DFT results

compound  symmetry  case  functional  remark  result  observed
Ca2IrAgC  P4/mmm  -  PET-OMat-S (machine-learned potential)  -  lowest ω$_{opt}$(Γ) (< 0 if imaginary) 22.41 cm⁻¹  -
Fe$_2$InB$_2$  Cmmm  -  GGA-PBEsol  -  mean atomic volume 10 A^3/atom  -
body-centered cubic Mo  -  under biaxial strain of +1.6% in the (110) plane  GGA-PBEsol  -  intrinsic resistivity at 300 K 6 micro-ohm cm  unstrained Mo (bcc, Im-3m): resistivity = 5.03 μΩ cm (273 K)
Cs$_2$K$_2$OI$_2$  I4/mmm  -  GGA-PBEsol  -  computed energy gap 1.6 eV  -
delta-WN  P-6m2  under +2.25% shear between [0001] and [1-100]  mBEEF  -  D(E) averaged from about 0.2 eV below to about 0.2 eV above E$_F$ 0.482 states/eV per atom; average Fermi velocity 7.426 10⁵ m/s; elastic strain energy 2.032 meV per atom; τ 2.854 GPa  -
GaAlSe3  Cc  -  PET-MAD-S 1.6+D3(BJ) (machine-learned potential)  -  E$_f$ -0.8 eV atom⁻¹  -
CsIrS2  P-3m1  -  optB86b-vdW  -  lowest ω$_{opt}$(Γ) (< 0 if imaginary) 57.30 cm⁻¹  -
Ge$_3$Ga$_3$Sb$_3$SeS$_2$  P31m  -1% uniaxial strain parallel to [11-20]  r2SCAN+D3(BJ)  -  cell length c 8.004 Å; ρ$_{calc}$ 4.939 g cm⁻³; ⟨d$_{NN}$⟩ 2.458 Å; distance from antimony to the closest atom in its first coordination shell 2.585 Å; longest Sb–X distance (X = first-shell neighbor) 2.594 Å; mean transverse normal strain 0.328 %  -
LiRh2Sn  Fm-3m  -  GAM  without LO-TO splitting  maximum zone-center phonon frequency (no LO-TO splitting) 428 cm⁻¹  -
Li$_3$ReO$_4$  I-42m  5 GPa  GGA-PBEsol  -  computed minimum direct energy gap 0.579 eV  -
Sc$_3$FeO  Pm-3m  under biaxial strain of -1.5% in the (111) plane  GGA-PBEsol  -  mean atomic volume 15 A^3/atom  -
CaRh$_2$GeP  I4mm  -  PET-OMAD-S (machine-learned potential)  -  c$_{44}$ 60.58 GPa; Poisson's ratio ν$_H$ in the Hill approximation 0.273; longitudinal acoustic velocity (polycrystalline average) 5.379 km s⁻¹; v$_t$ (polycrystal) 3.004 km s⁻¹; θ$_D$ from elastic constants 392.0 K  -
Ga2Se3  Imm2  on the lattice of Ga2S3  GGA-PBEsol  -  computed minimum direct energy gap 0.739 eV  unstrained Ga2Se3 (α, sphalerite, F-43m): smallest direct gap = 2.1 eV
LiK$_2$BiCl$_6$  R3  -  HISS  -  mean atomic volume 28 A^3/atom  -
CsCl-type RuAl  -  under biaxial strain of +0.75% in the (110) plane  GGA-PBEsol  -  lowest ω$_{opt}$(Γ) (< 0 if imaginary) 306.3 cm⁻¹  -
WMo$_7$  Cmmm  -  LDA  -  D(E) averaged from about 0.2 eV below to about 0.2 eV above E$_F$ 0.560 states/eV per atom  -